First-principles data

r2SCAN+rVV10 predicts that Ac2SI2 in R-3m has an Ac 6d projected DOS at the Fermi level (states/eV per Ac atom) of 0.50, an Ac 5f projected DOS at the Fermi level (states/eV per Ac atom) of 0.077, a S 3p projected DOS at the Fermi level (states/eV per S atom) of 0.023 and an I 5p projected DOS at the Fermi level (states/eV per I atom) of 0.028.